| Formula | Space group | Functional | Volume [Å³ per atom] |
|---|---|---|---|
| NiCa$_{2}$LiN$_{2}$ | Pmmm | r2SCAN+rVV10 | 15.0 |